Computed values

Crystal	Space group	Method	Result
Ca3Ag4In4	Immm	r2SCAN meta-GGA	mean Bader charge on calcium atoms 1.40 e; mean Bader charge on silver atoms -0.90 e; mean Bader charge on indium atoms -0.15 e
Rb6MgO4	P63mc	r²SCAN+SOC	r2SCAN gap with SOC 1.80 eV
Na2MnGeBr6	R3	r²SCAN+U+rVV10	ΔE_hull 39 meV/atom; calculated density 3.91 g/cc
Ba2AuAl	R3m	r²SCAN+rVV10	principal EFG component V_zz at the Al site 1.62 ×10²¹ V/m²; EFG asymmetry parameter η at the Al site 0.00; Al quadrupolar coupling magnitude 5.75 MHz; max. NQR freq. (Al) 1.73 MHz
Mg2Au2Zn	P4/mbm	r2SCAN meta-GGA	interband ε_2 at 3 eV 3.6; interband ε_2 at 5 eV 2.8
K2S2O7	C2/c	r2SCAN meta-GGA	S quadrupolar coupling magnitude 13.3 MHz; max. NQR freq. (S) 6.65 MHz
Y3Co2In3	C2/m	r2SCAN meta-GGA	mean local plus induced spin moment per Co atom 1.22 μB
YPd4Al3	R-3m	r2SCAN meta-GGA	plasma frequency 5.34 eV; root-mean-square Fermi velocity 7.54 ×10⁵ m/s; bulk resistivity × electron mean free path 13.8 ×10⁻¹⁶ Ω m²; minimum plasma energy ħω_p 4.47 eV; maximum Drude plasma frequency 5.73 eV; resistivity × MFP along the best axis 12.2 ×10⁻¹⁶ Ω m²
La2Mg4CoPt	Amm2	r2SCAN meta-GGA	magnetic moment 0.2 μB/atom
Y4RhSeS2	P2/m	r2SCAN meta-GGA	stiffness coefficient c46 17.1 GPa
Rb3Tl3CoBr8	R-3m	r²SCAN+U+rVV10	ab-plane hole mass 2.9 mₑ; c-axis hole effective mass 0.99 mₑ
Mg3NiPd2	P4/mmm	r2SCAN meta-GGA	principal EFG component V_zz at the Ni site -1.12 ×10²¹ V/m²; EFG asymmetry parameter η at the Ni site 0.00; Ni quadrupolar coupling magnitude 4.37 MHz; max. NQR freq. (Ni) 2.19 MHz; principal EFG component V_zz at the Pd site 1.56 ×10²¹ V/m²; EFG asymmetry parameter η at the Pd site 0.00
CoMnP4O12	C2/c	r²SCAN+U	maximum integrated spin magnetization within an atomic sphere 4.22 μB; min E(other magnetic orders) − min E(altermagnetic orders) -2.0 meV per magnetic atom
Sc2MgPd2	P4/mbm	r2SCAN meta-GGA	Sc 3d electron count per atom (filled states) 1.8; occupied Sc 3d band centre relative to E_F -2.13 eV; Pd 4d electron count per atom (filled states) 9.4; occupied Pd 4d band centre relative to E_F -3.64 eV
Pt2AgAu	P4mm	r2SCAN meta-GGA	minimum Pt–Pt interatomic distance 2.79 Å; minimum Ag–Ag interatomic distance 2.80 Å; minimum Au–Au interatomic distance 2.80 Å
KTlI2	R-3m	HSE06 hybrid DFT	computed electronic band gap 3.8 eV
Ni2Pt	P-1	r2SCAN meta-GGA	Fermi-level density of states 1.16 per eV per atom
Nb5Sb4	I4/m	r2SCAN meta-GGA	interband ε_2 at 0.5 eV 50; interband ε_2 at 0.75 eV 39; interband ε_2 at 1 eV 36; interband ε_2 at 1.25 eV 30; interband ε_2 at 1.5 eV 25; interband ε_2 at 2 eV 18
FeThCl6	C2/c	r²SCAN+U+rVV10	N_V (300 K) 2e+21 cm^-3; E(VB) − E(VB−1) in the spin channel of the valence-band maximum 0.78 eV
Y2Pt3Al4Ge	P-4m2	r2SCAN meta-GGA	spectral width of the hyperbolic regime 0.00 eV; mean imaginary part of the interband dielectric function from 800 to 2500 nm 36
RhIrZnSi	F-43m	r2SCAN meta-GGA	reflectance at 450 nm 47 %; reflectance at 550 nm 46 %; reflectance at 633 nm 47 %; reflectance at 650 nm 47 %
Y3NiSn5	P-62m	r2SCAN meta-GGA	principal EFG component V_zz at the Y site -1.78 ×10²¹ V/m²; EFG asymmetry parameter η at the Y site 0.07; principal EFG component V_zz at the Ni site -1.49 ×10²¹ V/m²; EFG asymmetry parameter η at the Ni site 0.00; Ni quadrupolar coupling magnitude 5.84 MHz; max. NQR freq. (Ni) 2.92 MHz
Li5RhO4	P2/m	r2SCAN meta-GGA	conduction-band effective mass along b 3.2 mₑ; effective mass of electrons at an angle of 8° to [101] 4.2 mₑ; effective mass of electrons at an angle of 4° to [10−1] 6.1 mₑ
Sr2BiH	P4/nmm	r²SCAN+rVV10	mean Sr Bader volume 20.9 Å3; mean Bi Bader volume 57.8 Å3; mean H Bader volume 11.5 Å3